Calculated properties

At the r2SCAN+rVV10 level, the reaction Si-Si + H2 → Si-H + H-Si of one molecule with one Si-Si bond in Si₄₀C₄₄H₆₀ model of a-SiC:H at 42 at% H (at one 2.4 Å bond picked as typical, with the attacked Si bonded to 3 C and 1 Si, and the leaving Si to 1 H, 1 C and 2 Si at angles of 106°, 107° and 115° to the bond) (remark: the glass is a bond-switching model) shows a ZPE correction to the energy of the unreacted molecule next to the bond (relative to the free gas and bare glass) of 0.06 eV and a zero-point energy correction to the reaction energy (relative to the free gas and the empty glass) of 0.21 eV.
According to r2SCAN+rVV10, the reaction Si-O + HF → Si-F + H-O of one molecule with one Si-O bond in porous OSG low-k dielectric (SiCOH) with Si:CH3 = 3:2 (represented by Si₂₇C₁₈O₄₅H₅₄) (at one 1.63 Å bond selected for a low product energy, attacked Si coordinated by 3 O and 1 C, leaving O by 2 Si, Si–O–Si angle 138°) (remark: the glass is a bond-switching model) has a ZPE correction to the energy of the unreacted molecule next to the bond (relative to the free gas and bare glass) of 0.07 eV and a zero-point energy correction to the reaction energy (relative to the free gas and the empty glass) of 0.10 eV.
According to r2SCAN+rVV10, the reaction Si-H + CH3OH → Si-OCH3 + H2 of one molecule with one Si-H bond in hydrogenated amorphous silicon carbonitride (SiCN:H) with 39% H (modelled as Si36N22C28H54) (at one 1.5 Å bond picked as typical, with the attacked Si bonded to 1 H, 1 N and 2 C, and the leaving H to 1 Si) (remark: the glass is a bond-switching model) has a ZPE correction to the energy of the unreacted molecule next to the bond (relative to the free gas and bare glass) of 0.03 eV, a zero-point energy (ZPE) contribution to the transition state energy, referenced to the isolated molecule and the empty glass of -0.05 eV and a ZPE of products minus ZPE of reactants (free gas and empty glass as reactants, by-product removed to the gas phase) of -0.19 eV.
At the r2SCAN+rVV10 level, the reaction Si-O + CH3OH → Si-OCH3 + H-O of one molecule with one Si-O bond in SiO₂ glass (one bond chosen as representative, 1.63 Å long, coordination 4 O at the attacked Si and 2 Si at the leaving O, angle at that O 126°) (remark: a learned potential made the glass) shows a ZPE correction to the energy of the unreacted molecule next to the bond (relative to the free gas and bare glass) of 0.10 eV and a zero-point energy correction to the reaction energy (relative to the free gas and the empty glass) of 0.09 eV.